crystal & case & theory & remark & result \\
\hline
a-InZnO (In:Zn = 1:5) & Zn atom (bonded to 4 O at 1.93 to 2.01 Å) (the lower in coupling of 2 such), defect-free quenched configuration #4 & LAK on r²SCAN geometries & such values missed their lab check; a learned potential made the glass & quadrupole coupling C_Q of ⁶⁷Zn -11.0 MHz \\
amorphous In-Ga-Zn oxide (In:Ga:Zn = 1:1:2) & Zn atom (bonded to 4 O; 2.88 Å from the defect) at interstitial H (charge +1; as a hydroxyl; nearest metals In at 2.7 Å, In at 2.8 Å, Zn at 2.9 Å, Zn at 2.9 Å and Ga at 3.1 Å) & HSE06 on r²SCAN geometries & such values missed their lab check; a learned potential made the glass & quadrupole coupling C_Q of ⁶⁷Zn 30.2 MHz \\
a-InZnO (In:Zn = 1:3) & Zn atom (bonded to 4 O at 1.92 to 2.04 Å) (the higher in coupling of 2 such), defect-free quenched configuration #7 & LAK on r²SCAN geometries & such values missed their lab check; a learned potential made the glass & quadrupole coupling C_Q of ⁶⁷Zn -18.7 MHz \\
amorphous multicomponent oxide with In, Ga and Zn cations in a mole ratio of 1:3:6 & Zn atom (bonded to 4 O at 1.93 to 2.03 Å), defect-free quenched configuration #6 & r²SCAN with semicore states & such values missed their lab check; a learned potential made the glass & quadrupole coupling C_Q of ⁶⁷Zn 27.5 MHz \\
amorphous multicomponent oxide with In, Ga and Zn cations in a mole ratio of 2:1:3 & Zn atom (bonded to 4 O at 1.94 to 2.05 Å), defect-free quenched configuration #5 & LAK on r²SCAN geometries & such values missed their lab check; a learned potential made the glass & quadrupole coupling C_Q of ⁶⁷Zn -14.1 MHz \\
amorphous Ga-Zn oxide (Ga:Zn = 1:2) & Zn atom (bonded to 4 O at 1.94 to 2.02 Å), defect-free, quenched sample 4 & LAK on r²SCAN geometries & such values missed their lab check; a learned potential made the glass; the sign means little, as η is near 1 & quadrupole coupling C_Q of ⁶⁷Zn 15.7 MHz \\
a-GaZnO (Ga:Zn = 2:1) & Zn atom (bonded to 4 O; to 3 O without the defect; 2.30 Å from the defect) at interstitial H (charge -1; as a hydroxyl; nearest metals Zn at 2.3 Å, Ga at 2.5 Å, Ga at 3.1 Å, Zn at 3.4 Å and Ga at 3.4 Å) & r²SCAN & such values missed their lab check; a learned potential made the glass; metals trap two of the electrons & quadrupole coupling C_Q of ⁶⁷Zn 13.9 MHz; field-gradient asymmetry η 0.79 \\
a-InZnO (In:Zn = 1:2) & Zn atom (bonded to 4 O; 2.53 Å from the defect) at interstitial H (charge +1; as a hydroxyl; nearest metals Zn at 2.2 Å, Zn at 2.5 Å, In at 2.6 Å, In at 2.6 Å and In at 2.8 Å) & LAK on r²SCAN geometries & such values missed their lab check; a learned potential made the glass & quadrupole coupling C_Q of ⁶⁷Zn -20.5 MHz \\
amorphous Ga-Zn oxide (Ga:Zn = 1:5) & Zn atom (bonded to 3 O and 1 H; to 4 O without the defect; 1.62 Å from the defect) at interstitial H (charge -1; as H on metal; nearest metals Zn at 1.6 Å, Zn at 1.6 Å, Zn at 2.8 Å, Zn at 2.9 Å and Zn at 3.2 Å) & HSE06 on r²SCAN geometries & such values missed their lab check; a learned potential made the glass; usually not the lowest form at this charge; includes a lasting rearrangement of the glass & quadrupole coupling C_Q of ⁶⁷Zn 12.4 MHz \\
amorphous In-Zn oxide (In:Zn = 1:1) & Zn atom (bonded to 3 O; to 4 O without the defect; 1.80 Å from the defect) at an O vacancy (charge 0; the missing O was bonded to 1 In and 2 Zn; nearest metals In at 1.2 Å, Zn at 1.8 Å, Zn at 1.8 Å, In at 3.4 Å and Zn at 3.5 Å) & LAK on r²SCAN geometries & such values missed their lab check; a learned potential made the glass & quadrupole coupling C_Q of ⁶⁷Zn -15.1 MHz \\
amorphous In-Ga-Zn oxide (In:Ga:Zn = 4:2:3) & Zn atom (bonded to 4 O; 2.55 Å from the defect) at an O vacancy with one H 3.4 Å away (charge -1; as H on metal; the missing O was bonded to 1 In, 1 Ga and 2 Zn; the metals nearest to the vacant site are In at 1.4 Å, In at 2.1 Å, In at 2.1 Å, Zn at 3.0 Å and Ga at 3.4 Å) & HSE06 on r²SCAN geometries & such values missed their lab check; a learned potential made the glass; metals trap two of the electrons, and in HSE06 such forms are almost never as stable as charge +1 & quadrupole coupling C_Q of ⁶⁷Zn 45.9 MHz \\
reduced-density amorphous InGaZnO₄ (ρ = 4.75 g cm⁻³) & Zn atom (with a share of the trapped electrons; neighbours O at 1.97, 2.06 and 2.10 Å; nearest metal Ga at 2.45 Å; 2.72 Å from the defect) at interstitial H (charge -1; as a hydroxyl; nearest metals Zn at 2.6 Å, Zn at 2.7 Å, In at 3.0 Å, Ga at 3.5 Å and In at 3.8 Å) & HSE06 on r²SCAN geometries & such values missed their lab check; a learned potential made the glass; the structure isn't a minimum in HSE06; metals trap two of the electrons, and in HSE06 such forms are almost never as stable as charge +1; includes a lasting rearrangement of the glass & quadrupole coupling C_Q of ⁶⁷Zn 25.0 MHz; field-gradient asymmetry η 0.77 \\
a-GaZnO (Ga:Zn = 1:1) & Zn atom (bonded to 4 O; 2.50 Å from the defect) at interstitial H (charge +1; as a hydroxyl; nearest metals Ga at 2.4 Å, Zn at 2.5 Å, Ga at 2.6 Å, Zn at 3.1 Å and Zn at 3.1 Å) & HSE06 on r²SCAN geometries & such values missed their lab check; a learned potential made the glass; includes a lasting rearrangement of the glass & quadrupole coupling C_Q of ⁶⁷Zn 18.6 MHz \\
amorphous In-Zn oxide (In:Zn = 5:1) & Zn atom (bonded to 4 O; 2.72 Å from the defect) at interstitial H (charge -1; as a hydroxyl; nearest metals Zn at 2.5 Å, Zn at 2.7 Å, In at 2.8 Å, In at 2.8 Å and In at 2.9 Å) & HSE06 on r²SCAN geometries & such values missed their lab check; a learned potential made the glass; it may ionize in a larger cell; metals trap two of the electrons, and in HSE06 such forms are almost never as stable as charge +1 & quadrupole coupling C_Q of ⁶⁷Zn 25.5 MHz \\
amorphous multicomponent oxide with In, Ga and Zn cations in a mole ratio of 1:1:4 & Zn atom (bonded to 4 O; 3.81 Å from the defect) at an O vacancy holding two H (charge +2; as one H on metal and a hydroxyl; the missing O was bonded to 1 In, 1 Ga and 2 Zn; nearest metals Ga at 1.9 Å, Zn at 2.0 Å, In at 2.6 Å, Ga at 3.3 Å and Zn at 3.5 Å) & HSE06 on r²SCAN geometries & such values missed their lab check; a learned potential made the glass; the structure isn't a minimum in HSE06 & quadrupole coupling C_Q of ⁶⁷Zn -25.9 MHz \\
amorphous multicomponent oxide with In, Ga and Zn cations in a mole ratio of 5:1:3 & Zn atom (bonded to 4 O; 2.86 Å from the defect) at an O vacancy holding one H (charge +1; as H on metal; the missing O was bonded to 2 In and 2 Zn; nearest metals Zn at 1.8 Å, In at 2.2 Å, In at 2.2 Å, Zn at 2.9 Å and Zn at 3.5 Å) & LAK on r²SCAN geometries & such values missed their lab check; a learned potential made the glass & quadrupole coupling C_Q of ⁶⁷Zn 21.5 MHz \\
amorphous multicomponent oxide with In, Ga and Zn cations in a mole ratio of 1:4:1 & Zn atom (bonded to 4 O; 3.84 Å from the defect) at an O vacancy with one H 2.0 Å away (charge -1; as H on metal; the missing O was bonded to 1 In and 2 Ga; the metals nearest to the vacant site are Ga at 1.5 Å, In at 1.6 Å, Ga at 2.3 Å, Ga at 3.3 Å and Zn at 3.6 Å) & HSE06 on r²SCAN geometries & such values missed their lab check; a learned potential made the glass; metals trap two of the electrons, and in HSE06 such forms are almost never as stable as charge +1 & quadrupole coupling C_Q of ⁶⁷Zn 30.1 MHz \\
a-GaZnO (Ga:Zn = 5:1) & Zn atom (bonded to 5 O; to 4 O without the defect; 2.58 Å from the defect) at an O vacancy holding two H (charge +2; as one H on metal and a hydroxyl; the missing O was bonded to 3 Ga; nearest metals Ga at 1.8 Å, Ga at 1.8 Å, Ga at 2.5 Å, Ga at 3.3 Å and Ga at 3.4 Å) & LAK on r²SCAN geometries & such values missed their lab check; a learned potential made the glass & quadrupole coupling C_Q of ⁶⁷Zn -28.4 MHz \\
amorphous multicomponent oxide with In, Ga and Zn cations in a mole ratio of 2:3:1 & Zn atom (bonded to 4 O at 1.88 to 2.11 Å), defect-free quenched configuration #7 & LAK on r²SCAN geometries & such values missed their lab check; a learned potential made the glass & quadrupole coupling C_Q of ⁶⁷Zn 24.7 MHz \\
a-InZnO (In:Zn = 2:1) & Zn atom (bonded to 4 O; 3.94 Å from the defect) at an O vacancy holding one H (charge +1; as H on metal; the missing O was bonded to 2 In and 1 Zn; nearest metals Zn at 1.8 Å, In at 2.1 Å, In at 2.6 Å, In at 3.7 Å and Zn at 3.8 Å) & LAK on r²SCAN geometries & such values missed their lab check; a learned potential made the glass; includes a lasting rearrangement of the glass & quadrupole coupling C_Q of ⁶⁷Zn 34.0 MHz \\
amorphous In-Ga-Zn oxide (In:Ga:Zn = 3:2:1) & Zn atom (bonded to 4 O; 3.93 Å from the defect) at interstitial H (charge +1; as a hydroxyl; nearest metals Ga at 2.3 Å, Zn at 2.5 Å, Ga at 2.7 Å, In at 2.7 Å and Ga at 3.0 Å) & HSE06 on r²SCAN geometries & such values missed their lab check; a learned potential made the glass; the sign means little, as η is near 1 & quadrupole coupling C_Q of ⁶⁷Zn -20.7 MHz \\
amorphous multicomponent oxide with In, Ga and Zn cations in a mole ratio of 2:1:2 & Zn atom (bonded to 4 O; 2.62 Å from the defect) at interstitial H (charge -1; as a hydroxyl; nearest metals In at 2.6 Å, Zn at 2.6 Å, Zn at 2.6 Å, In at 2.7 Å and In at 2.8 Å) & LAK on r²SCAN geometries & such values missed their lab check; a learned potential made the glass; it may ionize in a larger cell; metals trap two of the electrons, and in HSE06 such forms are almost never as stable as charge +1 & quadrupole coupling C_Q of ⁶⁷Zn 28.3 MHz \\
amorphous In-Ga-Zn oxide (In:Ga:Zn = 3:1:2) & Zn atom (bonded to 4 O; 2.31 Å from the defect) at interstitial H (charge +1; as a hydroxyl; nearest metals Zn at 2.3 Å, Zn at 2.5 Å, Zn at 2.8 Å, Ga at 3.1 Å and Zn at 3.1 Å) & LAK on r²SCAN geometries & such values missed their lab check; a learned potential made the glass & quadrupole coupling C_Q of ⁶⁷Zn 43.9 MHz \\